Calculated properties

zinc blende aluminium phosphide (space group F4̄3m, cubic), As_Al center, charge state +2 / r2SCAN meta-GGA / As displacement from the ideal lattice site 0.00 Å